First-principles data

MnGe(P2O7)2 (P1)
functional: r2SCAN+U
total magnetic moment per atom: 0.00 μB/atom

hexagonal La2O3 (P-3m1, no. 164)
functional: r2SCAN+rVV10
total magnetic moment per atom: 0.00 μB/atom